1. CoNiO2 (R-3m), Sb_Ni defect, sublattice concentration 1/7: DFT-PBE cell parameter a 2.970 Å, c 15.30 Å, doped-site bond distance d_avg, averaged over the 6 nearest neighbours 2.263 Å, relative variation of the volume per atom 5.102 %